DFT results

We ran PBEsol on cubic Cu₂LiAs [Fm-3m, No. 225] and found that its density is 6.85 g/cm³ and its states at Fermi level is 0.09 per eV per atom.

When SrSnF4 [P4/nmm] is calculated with r2SCAN+rVV10, the volume is 17.6 Å³ per atom.

When cubic AgRb₃O [Pm-3m, No. 221] is calculated with r2SCAN, the electronic permittivity is 5.42, the lowest optical vibration is 36 cm⁻¹, the highest vibration at Γ, with the longitudinal shift is 226 cm⁻¹ and the frequency of Ag in step with its own copies is 40 cm⁻¹.

When rhombohedral MoTaLiO₆ [R3, No. 146] is calculated with r2SCAN with independent particles and G0W0's gap, at long wavelengths, the long-wave birefringence by independent particles is 0.111 and the long-wave refractive index by independent particles is 2.25.

When LiSCN [Pnma] is calculated with r2SCAN+rVV10, the volume is 14.6 Å³ per atom.

When rhombohedral HgLi₄P₂ [R-3m, No. 166] is calculated with r2SCAN+rVV10, the formation energy is -0.60 eV per atom.

When tetragonal Pd₇YAs₂ [I4/mmm, No. 139] is calculated with r2SCAN, for the best-conducting or the mean polarisation (remark: above a zero of ε1 at 1.13 eV that is too damped to count), the energy of the lowest plasmon for the best-conducting or the mean polarisation is 12.09 eV.

When tetragonal tungsten oxytetrachloride [I4, No. 79] is calculated with HSE06, the calculated least direct gap is 2.99 eV.